Calculated properties

Calculations on MnSb<sub>2</sub>F<sub>8</sub> [C2/m] with r2SCAN+U+rVV10 yield an elastic shear modulus of 14.2 GPa, a tensile modulus of 37.9 GPa, a Poisson's ratio (μ) of 0.34, a calculated density of 4.65 g cm⁻³, a hydrostatic bulk modulus of 37.0 GPa and a universal anisotropy index (5G_V/G<sub>R</sub> + K<sub>V</sub>/K<sub>R</sub> − 6) of 14.

With r2SCAN, we obtain for SrIrZn<sub>2</sub>Ga [P4/mmm] an elastic shear modulus of 26.1 GPa, a tensile modulus of 71.0 GPa, a Poisson's ratio (μ) of 0.36, a calculated density of 7.19 g cm⁻³, a hydrostatic bulk modulus of 83.5 GPa and a universal anisotropy index (5G_V/G<sub>R</sub> + K<sub>V</sub>/K<sub>R</sub> − 6) of 54.

With r2SCAN, we obtain for Li2CuW2O8 [P-1] an elastic shear modulus of 53.3 GPa, a tensile modulus of 134 GPa, a Poisson's ratio (μ) of 0.25, a calculated density of 6.85 g cm⁻³, a hydrostatic bulk modulus of 72.2 GPa and a universal anisotropy index (5G_V/G<sub>R</sub> + K<sub>V</sub>/K<sub>R</sub> − 6) of 1.8.

Calculations on Cu3Si [P63/mmc] with r2SCAN yield an elastic shear modulus of 62.2 GPa, a tensile modulus of 166 GPa, a Poisson's ratio (μ) of 0.33, a calculated density of 7.80 g cm⁻³, a hydrostatic bulk modulus of 165 GPa and a universal anisotropy index (5G_V/G<sub>R</sub> + K<sub>V</sub>/K<sub>R</sub> − 6) of 0.07.